DFT results

Co2B(101) on Sb2Se3(100) by r²SCAN+rVV10 (remark: this method failed a lab check: work of separation) => separation work 1.95 J/m^2
Pm-3m NiAl(110) on Fm-3m Rb2Te(110), fit 2 by r²SCAN+rVV10 (remark: this method failed a lab check: work of separation) => separation work 0.620 J/m^2
Pm-3m Ni3Si(100) on P-31m CdAs2O6(10-12) by r²SCAN+rVV10 (remark: this method failed a lab check: work of separation) => separation work 1.94 J/m^2
ZrSi2(021) on La2O2S(0001) by r²SCAN+rVV10 (remark: this method failed a lab check: work of separation) => separation work 0.988 J/m^2
CoAl(110) on Pt2Si(112), lattice match 3 by r²SCAN+rVV10 => separation work 3.71 J/m^2, closest atomic contact across the interface 2.36 Å, work function difference (CoAl minus Pt2Si) -0.373 eV
SrGa2Te4(010) on TiO2(110) (P4_2/mnm) by r²SCAN+rVV10 => separation work 0.459 J/m^2, closest atomic contact across the interface 2.49 Å, interfacial dipole energy -1.15 eV
t-ZrO2(101) on Cu2MgSiS4(010), lattice match 2 by r²SCAN+rVV10 => separation work 0.737 J/m^2, closest atomic contact across the interface 2.03 Å, interfacial dipole energy -0.559 eV
V3B4(110) on TiC(100) by r²SCAN+rVV10 => separation work 3.80 J/m^2, closest atomic contact across the interface 2.01 Å, work function difference (V3B4 minus TiC) 0.188 eV
K2O(110) on HfPdSn(110) by r²SCAN+rVV10 => separation work 2.47 J/m^2, closest atomic contact across the interface 1.96 Å, interfacial dipole energy -4.76 eV
PtS(101) on rhombohedral Al2O3(01-12) by r²SCAN+rVV10 => separation work 0.868 J/m^2, closest atomic contact across the interface 2.22 Å, interfacial dipole energy 0.353 eV
Ni(001)/GeO2(0001) (quartz structure) by r²SCAN+rVV10 (remark: this method failed a lab check: a work of adhesion's change between two substrates) => ideal work of separation (W_sep) 1.30 J/m^2, work of adhesion Wad (at most 2γ_metal) 1.30 J/m^2, contact angle θ 124 deg
P212121 BaGeO3(001) on P63/mmc MoTe2(0001) by r²SCAN+rVV10 => separation work 0.311 J/m^2, closest atomic contact across the interface 3.13 Å, interfacial dipole energy -0.408 eV